With rev-vdW-DF2, we obtain for the band of the Si-O stretch of OH bonded to Hf and Si (mixed with the torsion of OH bonded to Si; 2 modes per cell) at the reacting site before the step Hf-O-H* + SiH3(NiPr2) → Hf-O-SiH3* + HNiPr2 (earlier: HfCl4 binds at O-H and loses Cl as HCl, then H2O replaces the grafted group's Cl with OH, releasing HCl (three times)) on α-cristobalite SiO2(101) with 4.9 single silanols per nm² (1.6 nm² cell) (remark: not checked against measurements) an out-of-plane IR intensity per cell of 41 km/mol.

With r2SCAN on HSE06 geometries, we obtain for Ga on Al's site next to Hf on Al's site in alpha-Al2O3 (R-3c) (charge 0, spin 1/2, about C3 symmetry, nucleus: O with 4 Al at 1.86 to 1.99 Å, 4.95 Å from the atom with the most spin, mean of 3 alike) (remark: this charge is never the stable one; in a test radical the isotropic part was over 25% off the all-electron value) an isotropic ¹⁷O HFCC of -4.18 MHz and an anisotropic ¹⁷O hyperfine coupling constant b (A∥ = a + 2b) of -0.73 MHz.

Calculations on CH3OH* → CH3O* + H* on Mo(110) precovered with 7.1 CO/nm² (slab area 1.12 × 10⁻¹⁴ cm² per cell) with harmonic transition-state theory on optB88-vdW//rev-vdW-DF2 (remark: the same calculation in rev-vdW-DF2 missed its lab check on clean surfaces' barriers; the barrier may be too high, as the path starts above the reactants' lowest state; any barrier to entering the layer is left out) yield a log₁₀ of the reaction probability per gas-surface collision at 300 °C, without blocking by the layer of 0.0.

Calculations on Pt on Si's site next to Sb on Si's site in diamond cubic Si (Fd-3m) (net spin 1 μB at charge 0 and 0 μB at charge -1) with HISS (remark: the spin is unsure; the carrier changes its orbital on the way; from an extrapolated curve; such barriers missed their lab check, and real ones can be far lower) yield a classical electron-capture energy barrier from the crossing of the configuration-coordinate curves, initial charge 0 of 0.01 eV and a classical thermal barrier for hole capture from the 1D configuration-coordinate model, starting charge state -1 of 1.50 eV.

Calculations on a silver dopant on a germanium site (AgGe) in quartz-type germania with DD-RSH-CAM (remark: less sure for a partly filled d or f shell; a charge may not be stable; the host's gap may be too wide) yield a (0/+1) defect level above the top of the valence band of 4.09 eV and a donor ionization energy (0/+1) of 4.29 eV.

With PBEsol on r2SCAN geometries, we obtain for Ti on Si's site in NiSi2 (Fm-3m) (rich limits set by the pure elements or spontaneous vacancies, ignoring other compounds) (remark: not checked against measurements) a dissolution energy of Ti from bulk Ti (Ni-rich) of -1.08 eV and a dissolution energy of Ti from bulk Ti (Si-rich) of -0.40 eV.

With PBEsol on HSE06 geometries, we obtain for the oxygen-hafnium pair (O_i–Hf_Zr) in baddeleyite (zirconium dioxide) (charge -1, spin 1/2, about C1 symmetry, nucleus: Zr with 8 O at 2.06 to 2.37 Å, 2.35 Å from the atom with the most spin) (remark: this charge is never the stable one; the isotropic part is numerically unsure by about 3 MHz; the isotropic part lacks core polarization) an a_iso(⁹¹Zr) of 4.34 MHz.

Calculations on Ni at the symmetric tilt GB in hcp Ru with boundary plane (11-21) and tilt axis [1-100] (substitutional at Ru site, 1.19 solute atoms/nm²) with r2SCAN meta-GGA yield a d_min(Ni-Ru) of 2.51 Å, a Bader charge qB of the Ni impurity of 0.02 e and a grain boundary expansion relative to the clean boundary, measured along the boundary normal of -0.02 Å.

With HSE06 hybrid DFT, we obtain for an As vacancy in the interfacial region of pseudomorphic In0.5Al0.5As on In0.5Ga0.5As(001) (6.6 Å from interface 1 on the In0.5Ga0.5As side, at a site with 2 Ga and 2 In nearest neighbours) (remark: one site in one model; one charge is only metastable; this method missed its lab check; includes rebonding) a vertical transition level relative to the valence band maximum of In0.5Ga0.5As, q = +2 → +1 of 0.12 eV, a Franck-Condon shift in the final state of the +2 → +1 charge transition of 0.69 eV and a configuration-coordinate difference ΔQ between the +2 and +1 charge states of 8.1 amu^½ Å.

With PBEsol ΔSCF on r2SCAN geometries, we obtain for an N atom (bonded to 5 Ti at 2.01 to 2.20 Å; 2.9 Å from the defect's centre; 2.5 Å into the electrode from the electrode's outer plane) at interstitial O (2.4 Å into the electrode from the electrode's outer plane) in a stack of monoclinic HfO2(010) between TiN(001) electrodes with 7.5 more O per nm² (remark: atoms' shifts narrowly missed their lab check; one small model of the interface; includes a wider rearrangement of the stack) a N 1s BE (vs. EF, calibrated to one measured line) of 396.62 eV, an EB(N 1s) − mean EB(N 1s, defect-free electrode interior) of -0.68 eV, an initial-state contribution to the N 1s core-level shift relative to the mean line position inside the electrode without the defect of -0.59 eV and a N 1s final-state shift vs. the mean peak position in the electrode interior in the absence of the defect of -0.09 eV.

Calculations on a slab of W(110) with preadsorbed O (0.50 ML, 2×1 pattern, threefold hollow positions) and 21.2 F atoms subsequently adsorbed per nm² (periodic surface cell, 1.13 nm² in area) with r2SCAN+rVV10 (remark: a rebuilt layer, which a real surface needn't reach) yield a number of severed backbonds in the slab cell of 19.

With PBEsol ΔSCF on HSE06 geometries, we obtain for a Ge atom (bonded to 1 Si at 2.42 Å and 2 Ge at 2.45 to 2.60 Å; 2.0 Å from the defect's centre; 4.9 Å into the Si0.5Ge0.5 from the interface) at a Si vacancy (charge 0; 3.5 Å into the Si0.5Ge0.5 from the interface) in a stack of commensurately grown Si0.5Ge0.5 on the (001) surface of silicon (remark: atoms' shifts narrowly missed their lab check; one small model of the interface) a Ge 2p binding energy shift referenced to the average in the interior of defect-free Si0.5Ge0.5 of -0.16 eV, a germanium 2p chemical shift excluding final-state screening, referred to the average photoemission line inside the Si0.5Ge0.5 without the defect of 0.09 eV and a ΔEB(Ge 2p), final-state component, referred to the average line inside the Si0.5Ge0.5 in the defect-free structure of -0.25 eV.

Calculations on crystalline InAlP2 (P-4m2) with 3.4×10²⁰ cm⁻³ of Si impurities at 3.12% Al-site occupancy (chemically ordered alloy, periodic neutral impurities, r2SCAN lattice of the undoped host) with r2SCAN meta-GGA (remark: not checked against measurements) yield a SOC-induced change in EF − E_CBM (undoped host, rigid-band approximation, same electron concentration) of 0.023 eV.

With B2GP-PLYP-D3(BJ)//ωB97X-D3(BJ), we obtain for gaseous Fe(CO)4(N2) (name: tetracarbonyl(dinitrogen)iron) (remark: not checked against measurements; the double hybrid and the other functionals disagree; spin-contaminated) an E(neutral) − E(anion) with both at the neutral equilibrium geometry of -2.02 eV and an adiabatic electron affinity (anion is a weakly bound complex of fragments) of 0.22 eV.

Calculations on the reaction O-H* + InCp → O-In* + CpH (first ligand exchange) on hydroxylated m-HfO2(-111) surface with 2.3 nm⁻² terminal and 2.3 nm⁻² bridging OH (simulation box cross-sectional area: 1.31 nm2) with RPBE//r2SCAN+rVV10 (remark: r2SCAN+rVV10 missed its lab check on barriers; other bonds change too) yield an activation energy from the adsorbed state of 0.79 eV, an energy of the transition state with respect to the infinitely separated reactants of 1.12 eV, a reverse barrier from the adsorbed products of 0.67 eV and an effective activation barrier E_eff (maximum height of any state above any preceding state, desorption included) of 1.12 eV.

With HISS, we obtain for interstitial H next to interstitial O in bixbyite In2O3 (Ia-3) (net spin 1 μB at charge +2 and 0 μB at charge +1, in a metastable form at charge +1) (remark: the pair isn't bound at some charges; such values missed their lab check) a free-to-bound emission linewidth at 0 K (electron capture in charge state +2) of 0.60 eV.

With HSE06 on r2SCAN geometries, we obtain for an O atom (bonded to 1 In and 2 Ga; 1.65 Å from the defect) at an O vacancy (charge +2; the missing O was bonded to 3 Ga; nearest metals Ga at 1.6 Å, Ga at 2.0 Å, Ga at 2.1 Å, In at 2.9 Å and Ga at 3.6 Å) in amorphous In-Ga oxide (In:Ga = 1:5) (remark: such values missed their lab check; a learned potential made the glass) a ¹⁷O quadrupole coupling constant (C_Q) of 5.88 MHz.

Calculations on [Ba(HPO4)(H2O)7](aq) (dodecahedral, singlet, ligand bound by 1 phosphoryl O, protonated at phosphoryl O; ligand, in any protonation state: phosphate) with B3LYP-D4/C-PCM with 12 explicit outer waters yield an average bond distance between Ba and the phosphoryl O of the ligand of 2.696 Å, a mean Ba–O(H2O) bond length of 2.877 Å, a number of H-bonds donated to outer-shell waters of 11 and a H-bond count with outer waters (solute as acceptor) of 10.

With LAK on r2SCAN geometries, we obtain for a Ga atom (bonded to 5 O; 2.95 Å from the defect) at interstitial H (charge -1; as H on metal; nearest metals Zn at 1.6 Å, In at 1.9 Å, Zn at 2.4 Å, Zn at 2.5 Å and Ga at 2.9 Å) in amorphous In-Ga-Zn oxide (In:Ga:Zn = 2:1:3) (remark: such values missed their lab check; a learned potential made the glass; usually not the lowest form at this charge) a ⁷¹Ga quadrupolar coupling constant C_Q of 17.6 MHz.

Calculations on an O atom (bonded to 3 In and 1 Zn at 2.00 to 2.21 Å) in amorphous phase of In-Ga-Zn-O with 5:1:6 cation stoichiometry (undefected host, quenched structure no. 5) with r2SCAN with semicore states (remark: such values missed their lab check; a learned potential made the glass) yield a ¹⁷O quadrupole coupling constant (C_Q) of -2.51 MHz.

Calculations on Co on Ti's site in anatase TiO2 (I41/amd) (charge 0, spin 1/2, about C2v symmetry, nucleus: Ti with 6 O at 1.92 to 2.00 Å, 3.03 Å from the atom with the most spin, mean of 2 alike) with DD-PBE0 on HSE06 geometries (remark: a lower, rearranged state exists) yield a spin-up minus spin-down electron count in the atom's Voronoi cell of 0.001 electrons.

Calculations on the hydrogen-silicon pair (H_i–Si_B) in c-boron arsenide (charge 0, C3v symmetry, local vibrational mode: the highest of 4, mainly a stretch of Si-H) with r2SCAN meta-GGA yield a change in harmonic wavenumber upon deuteration at the defect's H site of -544.1 1/cm, a ν(H)/ν(D) (harmonic, H → D at the defect) of 1.398 and a change in harmonic wavenumber when one silicon-28 atom 1.53 Å from the defect's hydrogen is replaced by silicon-30 of -1.3 1/cm.

With r2SCAN ΔSCF, we obtain for the germanium-germanium pair (GeAl–GeAl) in wurtzite aluminum nitride (P63mc) (charge 0, atom: Ge with 4 N at 1.81 to 1.89 Å, part of the defect) (remark: such values missed their lab check) a Ge 2p core-level binding energy shift relative to substitutional Ge on the Al site in charge state +1 of -0.79 eV, a Ge 2p BE shift due to initial-state effects, relative to the Ge-on-Al defect at q = +1 of -0.72 eV and a Ge 2p XPS shift due to final-state effects (referenced to germanium substituting for aluminum in the +1 charge state) of -0.07 eV.

With LAK on r2SCAN geometries, we obtain for an O atom (bonded to 1 In and 3 Ga; 2.65 Å from the defect) at an O vacancy holding one H (charge -1; as H on metal; the missing O was bonded to 3 In and 1 Ga; nearest metals Ga at 1.9 Å, In at 2.4 Å, In at 2.6 Å, In at 2.7 Å and In at 3.1 Å) in amorphous In-Ga oxide (In:Ga = 1:1) (remark: such values missed their lab check; a learned potential made the glass; it may ionize in a larger cell; metals trap two of the electrons, and in HSE06 such forms are almost never as stable as charge +1; includes a lasting rearrangement of the glass) a ¹⁷O quadrupole coupling constant (C_Q) of -1.53 MHz.

With LAK ΔSCF on r2SCAN geometries, we obtain for the O atom (of those within 4 Å) whose 1s level changes most at interstitial H (charge -1) in amorphous In-Zn oxide (In:Zn = 1:1) (remark: not checked against measurements; a learned potential made the glass; without the cell's charged background, about 0.2 eV higher per unit of positive charge; some sites may ionize in a larger cell; some sites aren't minima in HSE06; some sites include a lasting rearrangement of the glass; most sites probably have a lower form) an avg. ΔBE(O 1s) (29 sites, vs. mean O BE of the defect-free film) of -0.35 eV, an O 1s chemical shift with respect to the average O 1s binding energy in the defect-free film, lowest of 29 sites of -1.13 eV, a maximum ΔEB(O 1s) over 29 sites, referenced to the mean for O in the defect-free film of 0.35 eV, an O 1s core-level binding energy shift relative to the O average in the defect-free film, averaged over the 4 sites bonded to 2 In and 1 Zn of -0.54 eV, an O 1s core-level binding energy shift relative to the O average in the defect-free film, averaged over the 5 sites bonded to 2 In and 2 Zn of -0.31 eV and an O 1s core-level shift (CLS) averaged over the 6 sites with 3 In as bonded neighbours and referenced to the mean O binding energy in the defect-free film of -0.54 eV.

Calculations on the oxygen-hafnium pair (O_i–Hf_In) in IGZO (InGaZnO4) (P2/m) (cation-ordered structure, In site coordinated by 6 O, average distance 2.19 Å, total magnetic moment 1 μB for q = 0 and 0 μB for q = -1) with HSE06 hybrid DFT (remark: one charge is never the lowest (negative U); from an extrapolated curve; such barriers missed their lab check, and real ones can be far lower) yield a classical thermal barrier for hole capture from the 1D configuration-coordinate model, starting charge state -1 of 0.28 eV.

With RPBE at r2SCAN's lattice, we obtain for Al on La's site next to Ge on La's site in hexagonal La2O3 (P-3m1) (charge -1, C1 but nearly Cs symmetry) an average Al–O bond length over 4 bonds to the defect Al of 1.812 Å.

Calculations on SiIOH* dissociating to OH* + SiI* on Mo/Si-terminated tetragonal MoSi2 (110) with rev-vdW-DF2 (remark: not checked against measurements) yield an energy of reaction with all species adsorbed separately of 0.18 eV.

Calculations on a single O vacancy near where Al2O3 meets the In-terminated (001) face of InP (0.1 Å into the amorphous Al2O3 from interface 1, the upper cation-terminated (001) face of InP against Al2O3, total charge +2, reaction: H in the O vacancy + H on a nearby anion → the vacancy + H2) with HISS + transition-state theory with a kT/h prefactor (remark: one path at one site in one model; the reactants have a lower arrangement; not checked against measurements) yield a lg(kf/s⁻¹), ZPE-corrected, at 125 °C of -17.8 and a lg(kf/s⁻¹), ZPE-corrected, at 400 °C of -5.0.

With HISS, we obtain for a Si vacancy near the Si3N4/Si(111) interface (0.7 Å into the Si from interface 1, at a site bonded to 1 N + 3 Si, Fermi level at the VBM of Si, against Si) (remark: one site in one model; a nearby site is lower; a lower state of another sort isn't counted; not checked against measurements) a formation energy of the defect with charge q = 0 of 4.38 eV and a formation energy of the defect with charge q = -1 of 5.38 eV.

Calculations on an O atom (neighbours Ga at 1.97 Å (which has 5 O), Ga at 2.05 Å (6 O), In at 2.33 Å (6 O), In at 2.33 Å (6 O)) in amorphous In-Ga oxide (In:Ga = 3:1) (defect-free, quenched sample 6, 1 eV broadening, energy scale calibrated to ZnO's measured peak) with r2SCAN with half a core hole (remark: not checked against measurements; a learned potential made the glass) yield an O K-edge XAS peak cross-section (1st of 2 peaks) of 1.01 Mb and a peak absorption cross section at the oxygen K edge (2nd peak out of 2) of 0.99 Mb.

With r2SCAN+rVV10, we obtain for the reaction NH3(g) + CH3* → NH2* + CH4(g) (exchange with a surface group; the molecule's H atom bonds to the surface group's C atom, and the rest of the molecule stays on the surface) at a surface Ga atom on otherwise clean GaN(10-10), strained by +1.5% in its plane (a neighbouring N bears H, 1.35 nm² cell) (remark: not checked against measurements; includes a rearrangement after desorption) a desorption energy of the gaseous product of -0.13 eV.